Computed values

## Y2ScGaN4 (space group Pmmm)
PET-MAD-S 1.6 (machine-learned potential) results
remark: without LO-TO splitting
highest-frequency Γ mode without LO–TO splitting: 642 1/cm

## ZrFeCoGa (space group F-43m)
HSE06 results
remark: doubtful: it includes the strain energy of another functional's geometry
ΔH_f: -0.12 eV atom⁻¹